First-principles data

At the PBEsol+D3(BJ) level, MgPb2I6 (C2/m) (+3% [010] uniaxial strain) shows a calculated smallest direct gap of 2.594 eV.
At the HSE03 level, SrCu2O2 (I4_1/amd) (+2% [001] uniaxial strain) shows a calculated smallest direct gap of 2.940 eV. As measured, SrCu2O2 (I41/amd) has a band gap of 3.2 eV (p-type).
At the B3PW91 level, K2B2ZrO6 (R-3m) shows a calculated smallest direct gap of 5.597 eV.
At the DD-r2SCANH+SOC level, InSe (C2/m) shows a calculated smallest direct gap of 1.692 eV. As measured, InSe (rhombohedral, R3m) has a smallest direct gap of 1.35 eV.
According to DD-RSH-CAM, Na2PbBr4 (Cmmm) has a calculated smallest direct gap of 5.464 eV.
According to HSE06, Bi2S3 (R-3c) (+1.6% [0001] uniaxial strain, lateral dimensions fixed) has a calculated smallest direct gap of 1.962 eV, an energy relative to the unstrained cell of 1.156 meV/atom and a uniaxial stress, positive in tension of 0.827 GPa. Experiment gives Bi2S3 (Pnma) a smallest direct gap of 1.7 eV (electrodeposited film).
According to LDA, Ga5AlP6 (P3m1) has a calculated smallest direct gap of 1.310 eV.
At the GFN1-xTB (tight binding) level, AlB4N5 (Imm2) (at 3 GPa) shows a calculated smallest direct gap of 2.994 eV.